Computed values

DFT-r2SCAN predicts that Bi5Co5V4 in I-4, #82 has a density ρ of 10.18 g/cm^3, a mean nearest-neighbour distance of 2.422 angstrom, an a-axis length of 9.246 angstrom, a unit cell dimension c of 5.891 angstrom and an average Bi-site bond length (first coordination sphere) of 2.775 angstrom.
PET-OMat-S (machine-learned potential) predicts that ordered CdSnS0.5Se0.5Te in R3m, #160 has a mean atomic volume of 27.5 Å^3/atom.
DFT-PBEsol predicts that CuPTe3 in P42/mnm, #136 ((001) in-plane biaxial strain of -2.25%, no out-of-plane cell relaxation) has a DOS within ~0.4 eV of EF of 0.442 states/eV per atom.
DFT-PBEsol gives Y2Mg2O5 in P63/mmc, #194 (remark: without LO-TO splitting) a highest optical phonon frequency at Γ of 661 1/cm.